compound & symmetry & functional & result \\
\hline
Sn$_3$AuNa$_2$ & P6$_3$/mmc & r2SCAN & principal component of the electric field gradient at the gold site 35.1 ×10²¹ V/m²; EFG asymmetry parameter η at the Au site 0.00; Au quadrupolar coupling magnitude 464 MHz; highest ν$_{NQR}$(Au) 232 MHz \\
Sb(0001) bonded to BaF$_2$(110) & - & r²SCAN+rVV10 & equilibrium interface separation d$_{eq}$ 3.28 Å \\
Ni2TiSn & Fm-3m & MS2 & net magnetization 0.00 Bohr magnetons per atom \\
ZnRhBa & P4/nmm & r2SCAN & principal component of the electric field gradient at the barium site -1.24 ×10²¹ V/m²; Ba quadrupolar coupling magnitude 7.07 MHz; highest ν$_{NQR}$(Ba) 3.53 MHz; principal component of the electric field gradient at the rhodium site 7.50 ×10²¹ V/m² \\